First-principles data

DFT (PBE) run on CsKRb2I2Br2 (I-4m2) finished: D_calc = 3.182 g/cm^3, average nearest-neighbor distance ⟨d_NN⟩ = 3.563 angstrom, lattice parameter a = 7.392 angstrom, cell parameter along the c axis = 14.45 angstrom, mean Rb–neighbor distance (6 nearest neighbors) = 3.669 angstrom, mean K–neighbor distance (6 nearest neighbors) = 3.638 angstrom
DFT (PBE) run on Ga4AlPN4 (Imm2) finished: D_calc = 4.975 g/cm^3, average nearest-neighbor distance ⟨d_NN⟩ = 1.992 angstrom, lattice parameter a = 3.338 angstrom, b-axis length = 16.74 angstrom, cell parameter along the c axis = 4.693 angstrom, mean P–neighbor distance (4 nearest neighbors) = 2.283 angstrom
DFT (PBEsol) run on Al3GaP4 (P-43m) finished: D_calc = 2.796 g/cm^3, average nearest-neighbor distance ⟨d_NN⟩ = 2.365 angstrom, lattice parameter a = 5.463 angstrom, mean Al–neighbor distance (4 nearest neighbors) = 2.366 angstrom
DFT (PBEsol) run on Sc2Hf2Cu3Ag (I4mm) finished: D_calc = 8.999 g/cm^3, average nearest-neighbor distance ⟨d_NN⟩ = 2.781 angstrom, lattice parameter a = 4.565 angstrom, cell parameter along the c axis = 13.20 angstrom, mean Cu–neighbor distance (14 nearest neighbors) = 2.996 angstrom, mean Ag–neighbor distance (14 nearest neighbors) = 3.027 angstrom
DFT (PBE) run on Zn2SnGeO6 (R3) finished: D_calc = 6.276 g/cm^3, average nearest-neighbor distance ⟨d_NN⟩ = 1.972 angstrom, lattice parameter a = 5.215 angstrom, cell parameter along the c axis = 14.09 angstrom, mean Ge–neighbor distance (6 nearest neighbors) = 1.948 angstrom, mean Sn–neighbor distance (6 nearest neighbors) = 2.086 angstrom
DFT (PBE) run on InGa2Al2P5 (Cm) finished: D_calc = 3.524 g/cm^3, average nearest-neighbor distance ⟨d_NN⟩ = 2.396 angstrom, lattice parameter a = 13.09 angstrom, b-axis length = 3.949 angstrom, cell parameter along the c axis = 9.688 angstrom, cell angle beta (conventional cell) = 119.4 degrees
DFT (PBE) run on K2NaAlAsP (Ima2) finished: D_calc = 2.408 g/cm^3, average nearest-neighbor distance ⟨d_NN⟩ = 2.830 angstrom, lattice parameter a = 6.415 angstrom, b-axis length = 14.92 angstrom, cell parameter along the c axis = 6.748 angstrom, mean As–neighbor distance (2 nearest neighbors) = 2.566 angstrom
DFT (PBE) run on GeSn3O8 (P3) finished: D_calc = 3.364 g/cm^3, average nearest-neighbor distance ⟨d_NN⟩ = 1.868 angstrom, lattice parameter a = 5.599 angstrom, cell parameter along the c axis = 10.12 angstrom, mean Sn–neighbor distance (4 nearest neighbors) = 1.958 angstrom